| Crystal | Space group | Case | Method | Remark | Surface energy [J/m²] |
|---|---|---|---|---|---|
| FeCo2Pd3 | P4/mmm, no. 123 | (102) facet | r2SCAN | - | 1.9 |
| Cu2O | Aem2, no. 39 | (111) facet | r2SCAN+U | may be polar | 0.8 |
| rocksalt MgTe | - | (311) facet | r2SCAN | perhaps lowered by a distortion | 0.4 |
| ScNi4Sn | F-43m, no. 216 | (211) facet, non-spin-polarized | r2SCAN | - | 1.8 |